We ran r2SCAN+rVV10 with HSE06 band edges on tetragonal niobium arsenide (103)/bixbyite gadolinium oxide (110) (remark: this method failed a lab check: a barrier's change between two metals on one substrate; 4f levels left out) and found that its n-type Schottky barrier is 1.98 eV and its p-type Schottky barrier is 3.41 eV.